Calculated properties

[HSE] tetragonal SrTiO3 in I4/mcm, Tc on Ti's site, charge -1, spin 1, about C2h symmetry, nucleus: O with 1 Ti at 1.93 Å, 1 Tc at 1.98 Å and 2 Sr at 2.68 to 2.69 Å, 1.98 Å from the atom with the most spin, mean of 2 alike (remark: some of the distortion may be the host's own): principal ¹⁷O hyperfine value (smallest in size) = -2.23 MHz, principal ¹⁷O hyperfine value (middle in size) = -3.23 MHz, principal ¹⁷O hyperfine value (largest in size) = 7.10 MHz, core-polarization part of the isotropic ¹⁷O hyperfine coupling = 4.34 MHz
[r2SCAN on r2SCAN+rVV10 geometries] clean wz-ZnO(10-10) surface, surface Zn atom (bonded to H and 3 O; 0.9 Å below the adsorbate-free surface's top heavy atom) beside the adsorbed product of the step SiH3* → SiH2* + H* (earlier: SiH3(NiPr2) dissociates at its bond to NiPr2), areal coverage of 0.75 per square nanometer (remark: the product may have lower forms): Bader charge of Zn (ground state) = 1.20 e, Bader charge of Zn (with the core hole, counting its charge) = 1.76 e
[RPBE at r2SCAN's lattice] ordered Hf0.5Zr0.5O2 in Pc, No. 7, nitrogen–yttrium complex (N_O–Y_Zr), C1-symmetry defect of charge +2 at a 3-fold coordinated oxygen site, polar orthorhombic structure with alternating (001) layers of hafnium and zirconium (remark: the structure may be metastable in r2SCAN): mean distance from N to 2 O neighbours (for the defect's N) = 1.479 Å
[rev-vdW-DF2//r2SCAN+rVV10] Ge(001)-(2×1):H surface, apart from the reacting sites, reaction F* + H* → HF(g) (recombinative desorption) at the two atoms of one dimer (Ge-F and Ge-H), in-plane supercell area 2.56 nm² (remark: not checked against measurements): reaction energy (to the separated products) = 1.39 eV, reaction energy (to the adsorbed products, before desorption) = 1.16 eV, desorption energy of the gaseous product = 0.22 eV
[GGA-PBEsol] indium diffusion along the CSL heterointerface of Cu(111) and β-phase Si3N4(0001), 9:1 coincidence cell, rotation angle 0°, Si3N4 strained by -0.3% and -0.3% (remark: the same calculation in r2SCAN missed its lab check; an idealized interface): migration barrier of the pair of substitutional In and a vacancy on Cu sites (along [-101]) = 1.51 eV, migration barrier of the pair of substitutional In and a vacancy on Cu sites (along [1-21]) = 1.51 eV, migration barrier of the In interstitial or interstitialcy (along [-101]) = 2.08 eV, migration barrier of the In interstitial or interstitialcy (along [1-21]) = 2.08 eV
[LDA] perovskite BaTiO3 supercell of 8 formula units with 1 Ti replaced by Sc and 1 H added interstitially, minimum-energy configuration among those sampled, fully optimized, P1 symmetry, a ≤ b ≤ c in pseudocubic notation (remark: not checked against measurements; the cell is polar, so this may be a frozen ferroelectric's response; includes local shifts around the defects): ionic polarization from formal charges = 14.1 μC/cm²
[r2SCAN + T-matrix and Boltzmann transport] wurtzite aluminum nitride, chromium on the aluminum site (Cr_Al), charge state -1, 4 unpaired electrons, free-carrier scattering neglected, defect concentration 1 × 10²⁰ cm⁻³, directionally averaged (remark: this method missed its lab check on dopants that give free carriers; leaves out scattering by the defect's spin or reorientation): lattice thermal conductivity at 300 K (with only the defect's mass change) = 242 W/(m K)
[HISS] α-alumina, sodium on the aluminum site (Na_Al), N↑ − N↓ equivalent to 2 μB at q = +2 and 3 μB at q = +1, higher-lying local minimum at q = +1 (remark: the spin is unsure; a lower electronic state was found; from an extrapolated curve; such values missed their lab check): relaxation energy (charge +2, from the geometry of charge +1) = 6.54 eV, Huang Rhys factor (charge +2, from the geometry of charge +1) = 75